Simulation summary

| compound | case | functional | remark | log10 of the reactive sticking probability at 300 °C, assuming no blocking by the layer |
|---|---|---|---|---|
| HCHO* → CH2* + O* on Ir(111) already carrying 2.9 × 10¹⁴ CH2CHCH2/cm² | 1.03 nm² cell | harmonic transition-state theory on optB88-vdW//rev-vdW-DF2 | the same calculation in rev-vdW-DF2 missed its lab check on clean surfaces' barriers; any barrier to entering the layer is left out | -4.6 |
| reaction Ru(tmm)(CO)3* → Ru(tmm)(CO)2* + CO* on Ru(10-15) precovered with 11.8 H per nm² | 1.69 nm² cell, tmm: trimethylenemethane | harmonic transition-state theory on optB88-vdW//rev-vdW-DF2 | the same calculation in rev-vdW-DF2 missed its lab check on clean surfaces' barriers; may be too fast, as any rise to the separated fragments isn't counted | 0.0 |
| MoO2Br2* → MoOBr2* + O* on Mo(321) already carrying 12.6 × 10¹⁴ NH/cm² | 1.11 nm² cell | harmonic transition-state theory on RPBE//rev-vdW-DF2 | the barrier may be far too high, as the top wasn't joined to the reactant; no saddle, as the path falls straight to the products; may be too fast, as any rise to the separated fragments isn't counted | 0.0 |